We ran DD-r2SCAN on Mn on Zr's site in monoclinic ZrO2 (P21/c) (net spin 4 μB at charge +1 and 3 μB at charge 0) (remark: the spin is unsure; such values missed their lab check) and found that its vertical transition energy for radiative electron capture, initial charge state +1 is 3.71 eV.
We ran r2SCAN+rVV10 on a C atom (bonded to 2 N, and to Co of the surface) of intact adsorbed 1,3-dimethylimidazol-2-ylidene on clean (0001) surface of cobalt (surface coverage 1.19 nm⁻²) and found that its length of the C–N bond is 1.38 Å, its interatomic distance of the C-Co bond (adsorbate to substrate) is 1.96 Å and its height z (z = 0 at the top heavy atom of the adsorbate-free surface) is 2.3 Å.